Computed values

compound, space group, case, method, remark, result, experiment
Fe1 Mg2 O5 V1, "C2, #5", -, PBE+U, -, lattice constant a 14.80 Å; lattice constant b 5.375 Å; lattice constant c 5.284 Å; β of the conventional cell 110.9 °, -
Mo1 S2 Se2 W1, "P3m1, #156", -, PBE+D3(BJ), -, volume 18.5 Å³ per atom, -
GaAl2Sb3, P3m1, +2.4% uniaxial strain along [0001], GGA-PBE, -, calculated band gap 0.30 eV, -
hexagonal diamond Si, "P6₃/mmc, #194", +1.2% biaxial strain in the (0001) plane, GW (G₀W₀@LDA), -, calculated smallest direct gap 1.385 eV, "unstrained Si (diamond, Fd-3m): smallest direct gap 3.4 eV (approximate)"
WSiC2, P3m1, +1.2% biaxial strain in the (10-10) plane, PET-MAD-S 1.6 (machine-learned potential), -, "energy relative to the unstrained cell 4.909 meV/atom; mean in-plane stress, positive in tension 5.625 GPa", -
In4Al2As3Sb3, P3m1, -, PET-OMat-S (machine-learned potential), without LO-TO splitting, top optical phonon 343 cm⁻¹, -
Al2 As3 In1, "I4̄m2, #119", -, GW (G₀W₀@PBEsol), -, calculated band gap 1.81 eV, -
Ge1 In3 Sb1 Se7, "P3m1, #156", -0.75% biaxial strain in the (0001) plane, rVV10, -, lattice constant a 4.046 Å; lattice constant c 22.23 Å; density 5.751 g/cm³; mean distance to the nearest neighbour 2.784 Å; shortest distance from Ge to its first shell of neighbours 2.846 Å; longest distance from Ge to its first shell of neighbours 2.863 Å, -